Simulation summary

Calculations on the (10-10) surface of Mg3Ir2PdIn3 [P-62m] (19.9 Å film) with HSE06 yield a calculated band gap of 0.0 eV.